First-principles data

Crystal & Space group & Case & Theory & Remark & Result \\
\hline
BeCN2 & Cmc21, orthorhombic & temperature: 300 & Boltzmann equation in r²SCAN & - & r2SCAN BTE lattice thermal conductivity at 300 K, averaged over x, y and z 89.26 W/mK; lowest directional κL at 300 K (r2SCAN, phonon BTE) 54.97 W/mK; lattice thermal conductivity anisotropy ratio κ_max/κ_min at 300 K (BTE, r2SCAN) 2.55; mean ratio of phonon line width to phonon frequency at 300 K (DFT-BTE, r2SCAN) 0.58 %; coherence fraction κC/(κP + κC) at 300 K from r2SCAN BTE calculations 0.27 % \\
Cu3Au-type Ni3Sn & - & temperature: 300 & Boltzmann equation in r²SCAN & without scattering by electrons; metallic, and in good metals electrons carry most of the heat; the lattice part leaves out scattering by electrons, so may be too high & r2SCAN BTE lattice thermal conductivity at 300 K, averaged over x, y and z 10.86 W/mK; lowest directional κL at 300 K (r2SCAN, phonon BTE) 10.86 W/mK; lattice thermal conductivity anisotropy ratio κ_max/κ_min at 300 K (BTE, r2SCAN) 1.00 \\
Co3Si2TcV2 & Pn-3m, cubic & temperature: 300 & Boltzmann equation in r²SCAN & without scattering by electrons or spins; metallic, and in good metals electrons carry most of the heat; the lattice part leaves out scattering by electrons, so may be too high & r2SCAN BTE lattice thermal conductivity at 300 K, averaged over x, y and z 17.67 W/mK; lowest directional κL at 300 K (r2SCAN, phonon BTE) 17.67 W/mK; lattice thermal conductivity anisotropy ratio κ_max/κ_min at 300 K (BTE, r2SCAN) 1.00 \\